Simulation summary

Calculations on the reaction MoO2Cl2* → MoO2Cl* + Cl* on Mo(110) precovered with 7.1 CH3 per nm² (1.12 nm² cell) with rev-vdW-DF2 (remark: the layer rearranges into a higher form than its reference, and a lower one may exist) yield a r(Mo···Cl) of the scissile bond in the transition structure of 3.05 Å, a magnitude of the TS imaginary frequency with the slab atoms held fixed of 65 cm-1, a q_ads(TS), net Bader charge of -2.00 e and a ZPE correction to E_a,fwd of -0.01 eV.
Calculations on MoO(NH2)Cl2* → MoO(NH2)Cl* + Cl* on the Mo/N-terminated β-Mo2N(001) surface with rev-vdW-DF2 (remark: the program warned about an electronic state) yield a r(Mo···Cl) of the scissile bond in the transition structure of 3.41 Å, a magnitude of the TS imaginary frequency with the slab atoms held fixed of 74 cm-1, a q_ads(TS), net Bader charge of -1.35 e and a ZPE correction to E_a,fwd of -0.03 eV.